trigonal Sn2PtS6 (P-3m1, No. 164) | vdW-DF3-opt1 | E_f -0.5 eV/atom
Y2BiO2 (I4/mmm) | DFT (PBEsol) | E_f -2.8 eV/atom
tetragonal CaVMnP2 (I-4m2, No. 119) | rVV10 (remark: doubtful: it relaxed to a cell whose proportions differ from the given one's by over 8%) | E_f -0.8 eV/atom
monoclinic C14H10P2 (P21/c, No. 14) | PET-OMat-S (machine-learned potential) (remark: doubtful: it includes the strain energy of another functional's geometry) | E_f 0.0 eV/atom
monoclinic Mg6Pd8PbAs (P2/m, No. 10) | DFT (r2SCAN) | E_f -0.6 eV/atom
MgLaPtIn3 (Pmma) | DFT (r2SCAN) | E_f -0.7 eV/atom
monoclinic ordered Hf2.5Ti1.5Ta3 (Pm, No. 6) | DFT (r2SCAN) | E_f 0.1 eV/atom
monoclinic Cu2HgGeS2Te2 (C2, No. 5) | DFT (PBEsol) | E_f -0.2 eV/atom
tetragonal RhNi6Au (P4/mmm, No. 123) | DFT (r2SCAN) (remark: doubtful: it includes the strain energy of another functional's geometry) | E_f 0.0 eV/atom
orthorhombic V3WCo2Ge3 (Amm2, No. 38) | AM05 (remark: doubtful: it includes the strain energy of another functional's geometry) | E_f -0.3 eV/atom
ZrNbO4 (I-4m2) | DFT-LDA (remark: doubtful: it includes the strain energy of another functional's geometry) | E_f -3.4 eV/atom
tetragonal Zn3S2Se (P-4m2, No. 115) | DFT (PBEsol) | E_f -0.8 eV/atom
LiNbOsSn (F-43m) | hybrid DFT (HSE06) | E_f -0.5 eV/atom
trigonal Sn4GeS4Se6 (P3m1, No. 156) | DFT (r2SCAN) (remark: doubtful: it includes the strain energy of another functional's geometry) | E_f -0.4 eV/atom
cubic Hf4Ta4Ti7Mn (P-43m, No. 215) | AM05 (remark: doubtful: it includes the strain energy of another functional's geometry) | E_f 0.1 eV/atom
tetragonal MnCo3 (P4/mmm, No. 123) | MACE-MPA-0 (machine-learned potential) | E_f 0.1 eV/atom
Ag2Al5 (C2/m) | PET-OMat-S (machine-learned potential) | E_f 0.0 eV/atom
orthorhombic Li4FeN2 (Immm, No. 71) | DFT (r2SCAN) (remark: doubtful) | E_f -0.4 eV/atom
MgZn4Se5 (I4/mmm) | GAM (remark: doubtful: it includes the strain energy of another functional's geometry) | E_f -0.2 eV/atom
monoclinic TiPt2Se4Te2 (Cm, No. 8) | BEEF-vdW | E_f -0.5 eV/atom
tetragonal ScMn2P2 (I4/mmm, No. 139) | optPBE-vdW | E_f -0.9 eV/atom
monoclinic Co3Pt3Cu (Cm, No. 8) | MACE-MPA-0 (machine-learned potential) | E_f 0.0 eV/atom
tetragonal Sb2S2Te (I4/mmm, No. 139) | RPA@r2SCAN | E_f -0.1 eV/atom
rhombohedral PbSn4S5 (R-3m, No. 166) | TM | E_f -0.5 eV/atom